[r2SCAN+rVV10] tetragonal (P4mm) BaTiO3(001) sandwiched between SrO-terminated SrRuO3(001) electrodes under short-circuit conditions, 17 cation planes thick, ending in TiO2, cubic perovskite SrRuO3 strained to fit the film, abrupt single-domain model, with Zr in place of all the outermost cations at its top interface, polarized away from the top interface, at the interface that the polarization points away from (remark: not checked against measurements): surface density of contacts between the film's Zr and the electrode's Sr = 25.4 per nm², minimum Zr(film)–Sr(electrode) interatomic distance d_min = 3.52 Å, mean separation of film Zr and electrode Sr atoms in contact across the interface = 3.52 Å, surface density of contacts between the film's Ba and the electrode's Sr = 6.4 per nm², minimum Ba(film)–Sr(electrode) interatomic distance d_min = 4.30 Å, mean separation of film Ba and electrode Sr atoms in contact across the interface = 4.30 Å